Computed values

At the r2SCAN+rVV10 level, a free-standing (-111) slab of monoclinic (P21/c) HfO2 with 4 cation layers (unpassivated) (remark: not checked against measurements; the k-mesh can miss a band edge) shows an E_vac − E_VBM averaged over both surfaces of 6.84 eV, a χ (mean of both faces) of 2.56 eV and a theoretical energy band gap (counting any surface states) of 4.28 eV.

According to one-shot HSE06 on r2SCAN+rVV10 orbitals and geometries, a free-standing (111) slab of monoclinic (P21/c) ZrO2 with 5 cation layers (unpassivated) (remark: not checked against measurements; the k-mesh can miss a band edge) has an E_vac − E_VBM averaged over both surfaces of 7.86 eV, a χ (mean of both faces) of 2.43 eV and a theoretical energy band gap (counting any surface states) of 5.42 eV.

According to one-shot HSE06 on r2SCAN+rVV10 orbitals and geometries, an unsupported (001) nanosheet comprising 4 cationic layers of orthorhombic Pca21-Hf0.5Zr0.5O2 (P ∥ c, alternating Hf/Zr planes, 1 × (OH⁻ on the P+ face, H⁺ on the P− face) adsorbed per 26 Å²) (remark: this method missed its lab check; sensitive to the arrangement of H; the k-mesh can miss a band edge) has an ionisation energy I from bulk Ev at the surface with positive bound charge of 7.71 eV and an IP (bulk VBM, P⁻ surface) of 7.65 eV.